Crystal, Symmetry, Case, Method, Remark, Result
Ru3Co2Ni2 (0001), R-3m, 14.3 Å film, PBEsol+DMFT, -, largest paramagnetic-state d-shell local moment at long times 0.536 Bohr magnetons; largest instantaneous d-electron local moment 1.611 Bohr magnetons; ratio of the quasiparticle effective mass to the band mass 1.796
CuIn4MnSe8, R3m, "neutral native In interstitial, 28-atom cell", PBEsol+DMFT, -, largest paramagnetic-state d-shell local moment at long times 4.360 Bohr magnetons; largest instantaneous d-electron local moment 4.418 Bohr magnetons
chalcopyrite (CuFeS2), -, -, PBEsol+DMFT, not the ground state, largest paramagnetic-state d-shell local moment at long times 1.157 Bohr magnetons; largest instantaneous d-electron local moment 2.134 Bohr magnetons; ratio of the quasiparticle effective mass to the band mass 2.045
TaNi3, -, "(0001) slab, about 13 Å thick", PBEsol+DMFT, -, largest paramagnetic-state d-shell local moment at long times 0.032 Bohr magnetons; largest instantaneous d-electron local moment 1.038 Bohr magnetons; ratio of the quasiparticle effective mass to the band mass 1.152
Ir3Co, P-6m2, -, PBEsol+DMFT, -, largest paramagnetic-state d-shell local moment at long times 0.865 Bohr magnetons; largest instantaneous d-electron local moment 1.704 Bohr magnetons
NiCN2, Cmcm, "neutral C on the Ni site, 32-atom cell", PBEsol+DMFT, -, largest paramagnetic-state d-shell local moment at long times 1.769 Bohr magnetons; largest instantaneous d-electron local moment 1.842 Bohr magnetons
Mn4BeSn7, Immm, middle pair, PBEsol+DMFT, -, largest paramagnetic-state d-shell local moment at long times 2.120 Bohr magnetons; largest instantaneous d-electron local moment 2.710 Bohr magnetons
Mn2Fe3Ni2, C2/m, "(100) surface, 9.9 Å film", PBEsol+DMFT, not the ground state, largest paramagnetic-state d-shell local moment at long times 2.343 Bohr magnetons; largest instantaneous d-electron local moment 2.831 Bohr magnetons
CaIrFeGe2, I-4m2, "Ru-on-Fe substitution, 1 in 5", PBEsol+DMFT, -, largest paramagnetic-state d-shell local moment at long times 1.364 Bohr magnetons; largest instantaneous d-electron local moment 2.110 Bohr magnetons
V6GaN, R-3, -, PBEsol+DMFT, -, largest paramagnetic-state d-shell local moment at long times 0.270 Bohr magnetons; largest instantaneous d-electron local moment 1.894 Bohr magnetons; ratio of the quasiparticle effective mass to the band mass 1.385
CrIr5 (110), P4/mmm, 3.8 Å film, PBEsol+DMFT, -, largest paramagnetic-state d-shell local moment at long times 0.663 Bohr magnetons; largest instantaneous d-electron local moment 2.142 Bohr magnetons; ratio of the quasiparticle effective mass to the band mass 1.110
AlB2-type NbB2, P6/mmm, "Al-on-B substitution, 12.5% Al", PBEsol+DMFT, -, largest paramagnetic-state d-shell local moment at long times 0.079 Bohr magnetons; largest instantaneous d-electron local moment 1.692 Bohr magnetons
MnCoPt6, P4/mmm, -, PBEsol+DMFT, not the ground state, largest paramagnetic-state d-shell local moment at long times 4.010 Bohr magnetons; largest instantaneous d-electron local moment 4.114 Bohr magnetons
HfMoFe4, F-43m, -, PBEsol+DMFT, -, largest paramagnetic-state d-shell local moment at long times 1.001 Bohr magnetons; largest instantaneous d-electron local moment 2.068 Bohr magnetons
Co2AgCu (11-20), R3m, 3.9 Å film, PBEsol+DMFT, -, largest paramagnetic-state d-shell local moment at long times 1.509 Bohr magnetons; largest instantaneous d-electron local moment 1.837 Bohr magnetons; ratio of the quasiparticle effective mass to the band mass 4.361
B-V2O5, C2/c, -, PBEsol+DMFT, -, largest paramagnetic-state d-shell local moment at long times 0.000 Bohr magnetons; largest instantaneous d-electron local moment 1.460 Bohr magnetons
Ti6CN2, P4_2/mnm, -, PBEsol+DMFT, -, largest paramagnetic-state d-shell local moment at long times 0.077 Bohr magnetons; largest instantaneous d-electron local moment 1.574 Bohr magnetons; ratio of the quasiparticle effective mass to the band mass 1.186
Ga2MnWO8 (100), Cmmm, 9.5 Å film, PBEsol+DMFT, -, largest paramagnetic-state d-shell local moment at long times 3.928 Bohr magnetons; largest instantaneous d-electron local moment 4.016 Bohr magnetons
Fe4Co3Pd (110), I4_1/amd, 4.1 Å film, PBEsol+DMFT, -, largest paramagnetic-state d-shell local moment at long times 2.747 Bohr magnetons; largest instantaneous d-electron local moment 2.894 Bohr magnetons
Ni3O8, R-3, "N-on-O substitution (4-fold site), 1 in 24", PBEsol+DMFT, not the ground state, largest paramagnetic-state d-shell local moment at long times 1.627 Bohr magnetons; largest instantaneous d-electron local moment 1.770 Bohr magnetons
Sc3Co2Ga, P4/mmm, -, PBEsol+DMFT, -, largest paramagnetic-state d-shell local moment at long times 0.281 Bohr magnetons; largest instantaneous d-electron local moment 1.434 Bohr magnetons
VCrIr6, P-6m2, "Co-on-Ir substitution (site 2 of 2), 1 in 18", PBEsol+DMFT, -, largest paramagnetic-state d-shell local moment at long times 0.378 Bohr magnetons; largest instantaneous d-electron local moment 2.072 Bohr magnetons
CuNiO2, P6_3/mmc, -, PBEsol+DMFT, -, largest paramagnetic-state d-shell local moment at long times 1.393 Bohr magnetons; largest instantaneous d-electron local moment 1.669 Bohr magnetons
FeIr2Rh, -, "(100) film, about 8 Å thick ({110} on the underlying tetragonal axes), with Cr for the outermost Fe", PBEsol+DMFT, -, largest paramagnetic-state d-shell local moment at long times 2.263 Bohr magnetons; largest instantaneous d-electron local moment 2.966 Bohr magnetons